Calculated properties

formula  space group  theory  result  experiment
Na1 S8 V4  Cm  r2SCAN meta-GGA  formation enthalpy -1.14 eV per atom  -
Bi2 K4 Pt3  P-62m  r2SCAN meta-GGA  density 7.99 g/cm^3; E_compound − E_competing phases 171 meV atom⁻¹; cohesive energy of the solid 3.03 eV per atom; density of states at the Fermi level 0.48 per eV per atom  -
La1 N3 O2 P2  P21/c  r2SCAN meta-GGA  shear modulus μ 73 GPa; elastic modulus 188 GPa  -
ordered Sc0.25Al0.75N  Cm  r2SCAN+rVV10  shear modulus μ 89 GPa; elastic modulus 230 GPa  -
Bi1 O4 V1  Pbcn  r2SCAN meta-GGA  average surface energy of the equilibrium crystal shape 0.44 J m-2; largest {hkl} Wulff area fraction 37 %; equilibrium morphology flatness 1.31; elongation of the equilibrium morphology 1.05; sphericity (Wulff construction) 0.89; formation energy ΔE_f for a 5 nm crystallite -2.059 eV per atom  -
As1 Ge1  C2/c  r2SCAN meta-GGA  incompressibility 21 GPa  -
Ba1 Cu1 Sb1  P63/mmc  r2SCAN meta-GGA  theoretical band-gap energy 0.00 eV  -
Cu1 Ge2 P3  Cc  HSE06 hybrid DFT  theoretical band-gap energy 0.64 eV  Cu1 Ge2 P3 (phase not stated): band gap 0.9 eV (298 K)